First-principles data

Task: estimate the r2SCAN meta-GGA result for Cu3PS4 (Pmn21) (+6.75% shear strain between [100] and [001]).
Answer: E(ε) − E(0) 8.590 meV per atom and shear stress 2.353 GPa

Q: What does DFT-LDA give for a nanosheet of GeIn2S2Te2 (remark: doubtful)?
A: The work function Φ is 5.04 eV.

Task: estimate the r2SCAN meta-GGA result for HfNbAlC (P-3m1) (+3% uniaxial strain along [0001], other dimensions held).
Answer: mean distance to the closest neighbouring atom 2.406 Å, shortest Hf–neighbor distance in the first coordination shell 2.243 Å and longest Hf–neighbour distance in the first coordination sphere 2.243 Å

Q: What does SevenNet-l3i5 (machine-learned potential) give for CeLaTa2Te2 (P4mm, No. 99)?
A: The formation energy from the elements is -0.41 eV atom⁻¹.

Q: What does r2SCAN meta-GGA give for TiWO4 (Cmmm, No. 65) (-2.4% (001) biaxial strain)?
A: The average DOS within approximately ±0.2 eV of the Fermi level is 0.634 states/eV per atom.

Task: estimate the r2SCAN meta-GGA result for CuSbS2 (R3m) (at 2 GPa).
Answer: relative change in volume ΔV/V_0 -3.643 %

Q: What does MACE-MPA-0 (machine-learned potential) give for Hf2SnSiO8 (Cmm2, No. 35) (+0.75% (010) biaxial strain)?
A: The E(ε) − E(0) is 1.939 meV per atom and the mean in-plane stress σ_∥ (positive = tensile) is 3.621 GPa.

In the lab, BN (phase not stated) shows a band gap of 6.4 eV (300 K, indirect).
Task: estimate the PBEsol+D3(BJ) result for w-BN (P6_3mc, No. 186).
Answer: theoretical energy gap 4.93 eV

Q: What does DFT (PBE) give for Ni2Zn2BiAs (P4mm, No. 99)?
A: The mean atomic volume is 16.1 A^3/atom.

Task: estimate the DFT (PBE) result for GdPtHgCd (F-43m, No. 216).
Answer: net spin moment 1.79 μB/atom

Task: estimate the PET-OMat-S (machine-learned potential) result for Mg6S4SeTe (P3m1, No. 156).
Answer: K_0 47 GPa

Task: estimate the DFT (PBEsol) result for PdPt3 (Pmmm).
Answer: theoretical energy gap 0.00 eV